Si vacancy near the interface of SiO2 on Si(001) under 1.5% biaxial tension, 7.6 Å into the Si from interface 1, at a site bonded to 4 Si; TASK (remark: one site in one model; the same calculation in HSE06 missed its lab check); 0/-1 trap level above the silicon valence band edge: 0.34 eV